DFT results

r²SCAN predicts that Cu4CaCdSi2Te8 (Amm2) has a mean electron mass of 0.11 m_e. r2SCAN+rVV10 predicts that a sheet of MoTe2 (P-6m2) (1 layer) has a mean electron mass of 0.52 m_e. optB88-vdW gives BaAl2S2Se2 (Cccm) (remark: doubtful) a mean electron mass of 0.64 m_e. PBEsol gives KCdFCl2 (P2_1/m) a mean electron mass of 0.48 m_e. r2SCAN+D3(BJ) gives a free-standing 2D crystal of cadmium iodide (P-3m1) (4 layers) a mean electron mass of 0.47 m_e. PBEsol gives Au3Al3Se5S (Cm) (remark: doubtful) a mean electron mass of 0.30 m_e. r2SCAN+rVV10 gives AgSnCl3 (R-3) a mean electron mass of 0.67 m_e. r2SCAN+D3(BJ) predicts that a free-standing 2D crystal of ScBi2SbSe6 (Cm) (1 layer) has a mean electron mass of 0.23 m_e.